r2SCAN gives triclinic Ga6Y17GdO36 [P1, triclinic] a compression modulus of 150 GPa.
r2SCAN gives tetragonal Hf2GaMg2Lu3O12 [I4_1/acd, tetragonal] a compression modulus of 159 GPa.
r2SCAN gives Ba5Sr2O5(O2)2 [I4/mmm] a compression modulus of 74 GPa.
r2SCAN gives monoclinic CoSc2Ge6 [C2/m, monoclinic] a compression modulus of 105 GPa.
r2SCAN+U gives calcite-type VBO3 a compression modulus of 204 GPa.
r2SCAN gives LiSr2BiSe [P4/nmm] a compression modulus of 36 GPa.
r2SCAN gives cubic Ag6CaO8 [Fm-3m, cubic] a compression modulus of 110 GPa.
r2SCAN predicts that CoNi2Ge4 [C2/m] has a compression modulus of 140 GPa.
r2SCAN+rVV10 gives tetragonal CaCs4H4S [I4/m, tetragonal] a compression modulus of 14 GPa.
r2SCAN gives Zr9C6As4 [R-3m] a compression modulus of 176 GPa.
r2SCAN gives orthorhombic AuCa3 [Pnma, orthorhombic] a compression modulus of 27 GPa.
r2SCAN gives orthorhombic Th3Si4 [Immm, orthorhombic] a compression modulus of 106 GPa.
r2SCAN predicts that cubic Pt7Zr [Fm-3m, cubic] has a compression modulus of 250 GPa.
r2SCAN gives Mg2Cu3Ga [P4132] a compression modulus of 101 GPa.
r2SCAN gives rhombohedral AuCo2Ge4 [R-3m, rhombohedral] a compression modulus of 135 GPa.
r2SCAN gives orthorhombic ZnSc2Te [Cmcm, orthorhombic] a compression modulus of 60 GPa.
r2SCAN+rVV10 gives triclinic Sm4H4O21Se4 [P1, triclinic] a compression modulus of 51 GPa.
r2SCAN predicts that tetragonal Fe2Ca3Te2O12 [I4_1/acd, tetragonal] has a compression modulus of 89 GPa.
r2SCAN+rVV10 gives Sc5Ge4Se14 [C2/m] a compression modulus of 30 GPa.
r2SCAN predicts that tetragonal BeLi2SiC2 [I-42d, tetragonal] has a compression modulus of 153 GPa.
PBEsol gives orthorhombic Ga2Sc4YSrSi2S2 [Pmmn, orthorhombic] a compression modulus of 86 GPa.
r2SCAN+rVV10 gives rhombohedral La2SbS [R-3m, rhombohedral] a compression modulus of 69 GPa.
r2SCAN predicts that tetragonal Ga4CuLi3S8 [P-4, tetragonal] has a compression modulus of 57 GPa.
r2SCAN+rVV10 gives trigonal TeSe3 [P3_121, trigonal] a compression modulus of 22 GPa.
r2SCAN predicts that rhombohedral Nb2Sc3C4 [R-3m, rhombohedral] has a compression modulus of 163 GPa.
r2SCAN gives Rb4Ba4TiNb2WO15(O2) [P1] a compression modulus of 45 GPa.
r2SCAN gives hexagonal TcTa3S6 [P6_322, hexagonal] a compression modulus of 125 GPa.
r2SCAN predicts that monoclinic AlCd2Pt5Si7 [C2/c, monoclinic] has a compression modulus of 145 GPa.
r2SCAN+rVV10 predicts that AgZnInTe3 [Cm] has a compression modulus of 47 GPa.
r2SCAN predicts that tetragonal AlScTe [P4/nmm, tetragonal] has a compression modulus of 60 GPa.
r2SCAN predicts that AlHfTe2 [P-3m1] has a compression modulus of 31 GPa.
r2SCAN+rVV10 predicts that alpha-V2O5 [Pmmn] has a compression modulus of 79 GPa. Experimentally, V2O5 (Pmmn) has a bulk modulus of 50 GPa.